First-principles data

Formula  Space group  Case  Functional  Result
Lu2Mo3O12  Pbcn  neutral Mo vacancy  r²SCAN  change of the net moment by a vacancy 2 μB
BaCa7Ti16O40  Fmm2  -  r2SCANh  volume 12.9 Å³/atom